First-principles data

Task: estimate the r2SCAN+U result for dipotassium barium hexanitrocuprate(II) (space group Fmmm).
Answer: ΔEf -0.92 eV per atom

Task: estimate the DFT-r2SCAN result for ordered La3In0.8Ga0.2 (space group P4/mmm).
Answer: ΔEf -0.37 eV per atom

Q: What does r2SCAN+rVV10 give for Rb2KInSb2 (space group Ibam)?
A: The ΔEf is -0.58 eV per atom.

Q: What does DFT-r2SCAN give for YNi2In5 (space group Immm)?
A: The ΔEf is -0.28 eV per atom.

Task: estimate the r2SCAN+U result for SrGa2UBr8 (space group P2/m).
Answer: ΔEf -1.43 eV per atom

Q: What does DFT-r2SCAN give for Bi7O6F9 (space group Aem2)?
A: The ΔEf is -2.03 eV per atom.

Task: estimate the DFT-r2SCAN result for ordered Sr0.5Ca0.5CuZn (space group P-3m1).
Answer: ΔEf -0.17 eV per atom

Task: estimate the DFT-r2SCAN result for Sr2Pd6AuSb (space group C2/m).
Answer: ΔEf -0.55 eV per atom

Task: estimate the r2SCAN+rVV10 result for LiTlTiTe3 (space group P21/m).
Answer: ΔEf -0.75 eV per atom

Q: What does DFT-r2SCAN give for YZn2Sn2 (space group Cmcm)?
A: The ΔEf is -0.37 eV per atom.

Q: What does r2SCAN+rVV10 give for Cs2MgBr3Cl (space group Immm)?
A: The ΔEf is -2.05 eV per atom.

Task: estimate the DFT-r2SCAN result for Hf5Mn4Ni (space group P4/mmm).
Answer: ΔEf -0.10 eV per atom

Task: estimate the DFT-r2SCAN result for Sc4Zr5 (space group I4/mmm).
Answer: ΔEf 0.06 eV per atom

Q: What does DFT-r2SCAN give for ordered BaGa1.5Al2.5 (space group P-4m2)?
A: The ΔEf is -0.38 eV per atom.

Q: What does DFT-r2SCAN give for DyAgSe2 (space group P212121)?
A: The ΔEf is -1.43 eV per atom.

Q: What does DFT-r2SCAN give for Rh2VGe (space group Pmmn)?
A: The ΔEf is -0.48 eV per atom.

Task: estimate the DFT-r2SCAN result for MnSc2ZrS6 (space group R3).
Answer: ΔEf -1.81 eV per atom

Task: estimate the r2SCAN+rVV10 result for C16H12FeN6S4 (space group P21/c).
Answer: ΔEf 0.03 eV per atom

Q: What does DFT-r2SCAN give for In7Sn3 (space group C2/m)?
A: The ΔEf is 0.06 eV per atom.

Task: estimate the r2SCAN+rVV10 result for PbCPH6Br3 (space group Pm).
Answer: ΔEf -0.45 eV per atom

Task: estimate the r2SCAN+rVV10 result for Nb3Te2Se4 (space group P3m1).
Answer: ΔEf -0.82 eV per atom

Q: What does DFT-r2SCAN give for LaCu2P2 (space group I4/mmm)?
A: The ΔEf is -0.83 eV per atom.

Task: estimate the DFT-r2SCAN result for Ti3Pd3Ge2Si (space group P-62m).
Answer: ΔEf -0.76 eV per atom

Q: What does DFT-r2SCAN give for ScAgAuAl (space group F-43m)?
A: The ΔEf is -0.56 eV per atom.